GGA-PBEsol predicts that Re substituting for Bi in Bi2O2Se (I4/mmm) (1 in 18) has a theoretical gap between filled and empty levels of 0.000 eV.